Simulation summary

Formula  Space group  System  Functional  Remark  Result
ordered In₀.₅Al₀.₅Sb  #156  P3m1-ordered, unlike-pair fraction 17%  revTPSS  doubtful: it includes the strain energy of another functional's geometry  energy per atom referenced to the P3m1-ordered phase with 33% unlike pairs 0.838 meV per atom
AgCu₅Sn₂  #6  biaxial ε∥ = +3%, (100) plane  optB88-vdW  -  electronic density of states near the Fermi level (within about 0.4 eV) 0.261 states/eV per atom
AgCuAu  #107  -  GGA-PBEsol  -  electronic density of states near the Fermi level (within about 0.2 eV) 0.298 states/eV per atom
MgZn4S4Se  R3m  -  GGA-PBEsol  -  calculated Eg 1.60 eV
Ga3AlAs4  Pmm2  +1% biaxial strain in the (100) plane  PET-OMAD-S (machine-learned potential)  without LO-TO splitting  highest Γ-point phonon frequency 348 cm^-1
ordered Sn₀.₅Ge₀.₅O  #99  -  rVV10  -  atomic volume 16.8 Å³/atom
PbSi4C5  R3m  -  WC  -  orientationally averaged effective hole mass (harmonic average) 0.618 m0
NiAuCo₂In₂  #156  -  SevenNet-0 (machine-learned potential)  -  lowest optical phonon frequency at Γ (imaginary shown as negative) 47.17 cm^-1
WCrGa₈  #12  -  PET-OMat-S (machine-learned potential)  -  ΔEf 0.09 eV per atom
ordered Sn₀.₅Ge₀.₅Se₀.₂₅Te₀.₇₅  -  2D sheet  HSE03  doubtful: the step to a band edge, which was taken from another method's bands, may not hold here  calculated Eg 0.47 eV
B₂AsSb  #115  -  HSE06@PBE  -  calculated Eg 1.40 eV
PbSnF₂I₂  #99  -  GLLB-SC  -  calculated Eg (direct) 3.300 eV
WSTe  -  sheet  r²SCAN  doubtful  EA 3.14 eV
ordered Sc₀.₅Al₁.₅BN₃  #156  -  GGA-PBE  -  calculated Eg (direct) 3.102 eV
ScGaS₃  #156  under 1 GPa pressure  PBE+D3(BJ)  -  atomic volume 20.5 Å³/atom
Na2NiO2  I4/mmm  -  GGA-PBEsol  not the ground state; doubtful  electronic density of states near the Fermi level (within about 0.2 eV) 0.193 states/eV per atom; DOS spin polarization near EF -99.98 %
AlB₃N₃Sb  #156  -  PBE+D3(BJ)  -  ΔEf -0.52 eV per atom
Ba₂NF  #164  biaxial ε∥ = +4.5%, (0001) plane  GGA-PBE  -  atomic volume 24.9 Å³/atom
MnRuGe₂Si₂  #64  -  GGA-PBE  -  lattice parameter along the a axis 10.38 Å; lattice parameter b 8.164 Å; unit-cell parameter c 8.394 Å
rutile NbO₂  -  -  SCAN  -  electronic density of states near the Fermi level (within about 0.2 eV) 0.449 states/eV per atom
ordered Mg₀.₅Zn₀.₅O  #12  -  GGA-PBE  -  atomic volume 9.9 Å³/atom
PbZrO2Br2  P4mm  -  LDA  doubtful  orientationally averaged effective hole mass (harmonic average) 0.997 m0
PtSi  Pm-3m  on the lattice of CoSi  GGA-PBEsol  -  bulk modulus K 740 GPa
AsSbSe₂Te  -  2D sheet  optB86b-vdW  -  calculated Eg 0.79 eV
KNaTiO₃  #15  -  GGA-PBEsol  -  smallest first-neighbour distance of sodium 2.288 Å; d_max from Na to its first coordination shell 2.325 Å
Pd3Ru3GeSi2  P-6  -  MACE-MPA-0 (machine-learned potential)  -  stiffness matrix element C44 107.2 GPa; ν_VRH 0.351; longitudinal sound speed in the polycrystalline material 5.248 km s⁻¹; transverse sound velocity vt of the polycrystalline aggregate 2.517 km s⁻¹; Debye temperature ΘD from the average sound velocity 347.5 K
Ga₆PAs₅  #156  -  GGA-PBE  -  ΔEf -0.34 eV per atom
ordered W₀.₅Mo₀.₅O₂  #65  -  r²SCAN  -  ΔEf -2.04 eV per atom
ScPb2TaO6  Amm2  -0.5% uniaxial strain along [001]  GGA-PBEsol  -  atomic volume 13.6 Å³/atom
PbCdTe₂  #123  under 1.5 GPa pressure  BLYP  -  electronic density of states near the Fermi level (within about 0.2 eV) 0.267 states/eV per atom; mean Fermi speed 4.274 10⁵ m/s
HgGa₂Te₄  #82  -  PET-OMat-S (machine-learned potential)  -  bulk modulus K 26 GPa
Ba₂LaPaO₆  #225  -  GGA-PBEsol  doubtful  conduction-band effective mass 6.07 m0